DFT results

Q: What does r2SCAN+rVV10 give for a surface Ta atom (bonded to H and 10 Ta; level with the adsorbate-free surface's top heavy atom; one of 2 alike) beside the adsorbed product of the step N2H4 → NHNH2* + H* (N2H4 dissociates at a bond to H) on clean (110) surface of tantalum (adsorbate coverage of 0.81 per nm²) (remark: the product may have lower forms)?
A: The bond length Ta-H is 2.08 Å, the shortest bond length Ta-Ta is 2.79 Å and the longest bond length Ta-Ta is 3.29 Å.

Q: What does r2SCAN+rVV10 give for a surface Ta atom (bonded to H and 3 N, and to C of the adsorbate; level with the adsorbate-free surface's top heavy atom) beside reacted SiMe3(NMe2) (split into C4H12NSi (on Ta), CH2 (on Ta) and H (on Ta)) on bare θ-TaN(0001), ending in Ta (adsorbate coverage of 1.12 per nm²) (remark: the surface is metastable, as it has a lower form; other products may be lower)?
A: The bond length Ta-H is 1.99 Å, the shortest bond length Ta-N is 2.24 Å, the longest bond length Ta-N is 2.26 Å and the bond length Ta-C (to the adsorbate) is 2.17 Å.